Computed values

r²SCAN+rVV10 gives Ra6Se5S (C2/m) a number of electrons in occupied 4p states per Se atom of 5.5, a centre of gravity of the occupied Se 4p states with respect to the top of the valence band of -0.66 eV, a number of electrons in occupied 3p states per S atom of 5.5 and a centre of gravity of the occupied S 3p states with respect to the top of the valence band of -0.80 eV.

DFT-r2SCAN gives ZrCoRuSi2 (I-4m2) a number of electrons in occupied 3p states per Si atom of 2.9 and a mean energy of the filled silicon 3p states measured from the Fermi level of -4.04 eV.

DFT-r2SCAN gives BaGaB4O8(OH)·H2O (P-1) a number of electrons in occupied 5p states per Ba atom of 5.9, a centre of gravity of the occupied Ba 5p states with respect to the top of the valence band of -9.97 eV, a number of electrons in occupied 4s states per Ga atom of 0.5, a centre of gravity of the occupied Ga 4s states with respect to the top of the valence band of -5.90 eV, a number of electrons in occupied 4p states per Ga atom of 0.8 and a centre of gravity of the occupied Ga 4p states with respect to the top of the valence band of -3.74 eV.

DFT-r2SCAN predicts that CsCe2(PO4)3 (R-3c) has a number of electrons in occupied 3p states per P atom of 1.0, a centre of gravity of the occupied P 3p states with respect to the top of the valence band of -4.54 eV, a number of electrons in occupied 2p states per O atom of 4.9 and a centre of gravity of the occupied O 2p states with respect to the top of the valence band of -2.26 eV.